According to r²SCAN+rVV10, Sc2SrSe4 (space group P2/m) has a highest principal lattice thermal conductivity (LTC) at 300 K from an r2SCAN phonon BTE calculation of 5.65 W m⁻¹ K⁻¹.
According to phonons alone in r²SCAN, at 300 K, Ni2Si3 (space group P63/mmc) has an electron MFP at 300 K (r²SCAN, incl. SOC correction if any) of 11.2 nm and a ρph(300 K) from r2SCAN with any SOC correction of 9.93 μΩ cm.
According to r²SCAN, TaBeBO5 (space group P21/c) has a calculated density of 6.77 g/cm³, an energy relative to competing phases of 121 meV per atom and an E_coh of 6.84 eV/atom.
At the r²SCAN+rVV10 level, PdRb4 (space group P63/m) shows a V/N of 65.2 Å³/atom.
According to r²SCAN+rVV10, a (201)-oriented surface of Be3Cu2Te4 (space group P-4m2) (remark: perhaps lowered by a distortion) has a surface energy of 0.43 J m-2.
According to r²SCAN+U, V2BeO6 (space group C2) has a formation energy of -2.46 eV/atom.
At the full matrix elements in PBEsol, on HSE06's bands level, boron arsenide (BAs) (space group P42/mnm) (carriers: holes) shows a μp (full-matrix-element calculation) of 4300 cm²/Vs.
According to GGA-PBEsol, NbGaN2 (space group P63/mmc) has a V/N of 9.9 Å³/atom.